A neutral O vacancy in LaBiGeO6 [P312] was studied in r²SCAN+rVV10, where its change of the net moment by a vacancy equals 0.00 μB. Within r2SCAN, AlGaIrLi [F-43m] is found to have a shear modulus of 54 GPa and a Young's modulus of 145 GPa. Within r2SCAN, Ti2WC3 [P-3m1] is found to have a shear modulus of 220 GPa and a Young's modulus of 531 GPa. AlW2B2 [Cmmm] was studied in r2SCAN, where its bulk modulus equals 274 GPa. Within r2SCAN, TaTiSrKN4 [P4/nmm] is found to have a volume of 15.7 Å³/atom. Within r2SCAN, Mg2Sc3B4F [P3m1] (spin polarization neglected) is found to have a volume of 13.6 Å³/atom. Within r2SCAN, Ta2Ni4Ir3Al6 [R3m] is found to have a shear modulus of 77 GPa and a Young's modulus of 204 GPa. Within r2SCAN, SnNi2Y6 [Immm] (remark: the magnetic order is undecided) is found to have a largest atomic moment of 0.05 μB, a magnetisation of 0.02 T, a size of the spin polarisation at Fermi level of 8 % and a lead of parallel spins over the best other order of 1 meV per magnetic atom.